USi₃ (space group Pm-3m, no. 221) was studied in r²SCAN, where its length of lattice vector a equals 4.007 Å, its ρ equals 8.318 g/cc, its mean distance to the closest neighbouring atom equals 2.833 Å and its min. internuclear distance equals 2.833 Å. As measured, it has a = 4.034 Å (L12 type) and a density of 8.11 g/cm³. Within MS-B86bl, the (001) surface of Mg2NF (space group I41/amd) (10.0 Å film) is found to have an electron affinity (EA) of 1.81 eV. The (11-20) surface of CoAg3Cu2 (space group P3m1) (8.2 Å film) was studied in GGA-PBEsol, where its work function equals 4.34 eV. Pt substituting for Ni in NiZrGeAs (space group P4/nmm) (1 in 8) was studied in r²SCAN+rVV10 (remark: doubtful), where its net spin magnetic moment per cell equals 3.146 μ_B. Within r²SCAN, a mercury dopant on an aluminum site (Hg_{Al}) (site 3 of 3) in InGaAl₃Sb₅ (space group P1, no. 1) (sublattice concentration 1/9) (remark: doubtful) is found to have a ΔE_sub of 1.08 eV. Within vdW-DF-cx, neutral vanadium on the aluminum site in V₂Al (space group I4/mmm, no. 139) (27-atom host supercell) is found to have a density of states N(E) averaged over approximately E_F ± 0.4 eV of 1.048 states/eV per atom. a Cd₂HgS₃(11-20) slab (space group P3m1, no. 156) (thickness t = 4.1 Å) was studied in SCAN, where its electron affinity (EA) equals 4.03 eV. Within GGA-PBEsol, KAg₃ZrSeS₃ (space group R3m, no. 160) is found to have an ε_s of 7.1. Neutral aluminum on the ruthenium site (Al_{Ru}) (8-fold site) in Ru₃PtAl₄ (space group R-3m, no. 166) (32-atom cell, μ_i = μ_i(pure element)) was studied in LAK (remark: doubtful: it includes the strain energy of another functional's geometry), where its formation enthalpy equals 0.92 eV. A neutral tungsten vacancy (V_{W}) (site 1 of 2) in TaNbW₂S₈ (space group P3m1, no. 156) (36-atom host supercell) was studied in rVV10, where its density of states N(E) averaged over approximately E_F ± 0.4 eV equals 0.420 states/eV per atom. Within GGA-PBEsol, ZnCdAs₈ (space group P-1, no. 2) is found to have a density of states N(E) averaged over approximately E_F ± 0.4 eV of 0.143 states/eV per atom. A sheet of YInI6 (space group C2) (1 layer) was studied in PET-OMAD-S+D3(BJ) (machine-learned potential), where its E_f equals -1.20 eV per atom.